Computed values

Calculations on Cu$_{2}$BaO$_{4}$ (Cmmm) with r2SCAN+U yield a Wulff-shape surface energy Σγ_hkl A$_{hkl}$/ΣA_hkl of 0.49 J m⁻², a percentage of total facet area from the dominant form in the equilibrium morphology of 76 %, a flatness of the equilibrium crystal shape of 1.48, a degree of elongation of the equilibrium particle shape of 1.49, a particle sphericity from the Wulff construction of 0.78 and an E$_{f}$ of a 5 nm nanoparticle of -1.352 eV atom⁻¹.
With r2SCAN+D4, we obtain for BiSb$_{4}$Te$_{2}$ (R$\bar{3}$m) a Wulff-shape surface energy Σγ_hkl A$_{hkl}$/ΣA_hkl of 0.35 J m⁻², a percentage of total facet area from the dominant form in the equilibrium morphology of 36 %, a flatness of the equilibrium crystal shape of 1.23, a degree of elongation of the equilibrium particle shape of 1, a particle sphericity from the Wulff construction of 0.94 and an E$_{f}$ of a 5 nm nanoparticle of 0.012 eV atom⁻¹.
Calculations on Th3O4Te2 (I4/mmm) with r2SCAN+rVV10 yield a Wulff-shape surface energy Σγ_hkl A$_{hkl}$/ΣA_hkl of 0.47 J m⁻², a percentage of total facet area from the dominant form in the equilibrium morphology of 74 %, a flatness of the equilibrium crystal shape of 5.44, a degree of elongation of the equilibrium particle shape of 1, a particle sphericity from the Wulff construction of 0.59 and an E$_{f}$ of a 5 nm nanoparticle of -3.242 eV atom⁻¹.
Calculations on CsIn2Te4 (P-1) with r2SCAN+rVV10 yield a Wulff-shape surface energy Σγ_hkl A$_{hkl}$/ΣA_hkl of 0.20 J m⁻², a percentage of total facet area from the dominant form in the equilibrium morphology of 26 %, a flatness of the equilibrium crystal shape of 1.26, a degree of elongation of the equilibrium particle shape of 1.98, a particle sphericity from the Wulff construction of 0.84 and an E$_{f}$ of a 5 nm nanoparticle of -0.545 eV atom⁻¹.
With r2SCAN, we obtain for Au$_{2}$Zr$_{2}$Sc (I4/mmm) a Wulff-shape surface energy Σγ_hkl A$_{hkl}$/ΣA_hkl of 1.49 J m⁻², a flatness of the equilibrium crystal shape of 1.09, a degree of elongation of the equilibrium particle shape of 1, a particle sphericity from the Wulff construction of 0.96 and an E$_{f}$ of a 5 nm nanoparticle of -0.360 eV atom⁻¹.
Calculations on Cd$_{8}$Ag$_{7}$Cs (P$\bar{3}$1m) with r2SCAN+rVV10 yield a Wulff-shape surface energy Σγ_hkl A$_{hkl}$/ΣA_hkl of 0.55 J m⁻², a percentage of total facet area from the dominant form in the equilibrium morphology of 48 %, a flatness of the equilibrium crystal shape of 2.01, a degree of elongation of the equilibrium particle shape of 1, a particle sphericity from the Wulff construction of 0.82 and an E$_{f}$ of a 5 nm nanoparticle of 0.080 eV atom⁻¹.
Calculations on HfY$_{8}$N$_{8}$F$_{2}$ (R$\bar{3}$m) with r2SCAN+rVV10 yield a Wulff-shape surface energy Σγ_hkl A$_{hkl}$/ΣA_hkl of 0.64 J m⁻², a percentage of total facet area from the dominant form in the equilibrium morphology of 67 %, a flatness of the equilibrium crystal shape of 4.95, a degree of elongation of the equilibrium particle shape of 1 and an E$_{f}$ of a 5 nm nanoparticle of -2.229 eV atom⁻¹.
Calculations on Ir$_{8}$Ti$_{2}$CsSb$_{2}$ (P4/mmm) with r2SCAN yield a Wulff-shape surface energy Σγ_hkl A$_{hkl}$/ΣA_hkl of 0.62 J m⁻², a percentage of total facet area from the dominant form in the equilibrium morphology of 75 %, a flatness of the equilibrium crystal shape of 5.84, a degree of elongation of the equilibrium particle shape of 1, a particle sphericity from the Wulff construction of 0.58 and an E$_{f}$ of a 5 nm nanoparticle of -0.450 eV atom⁻¹.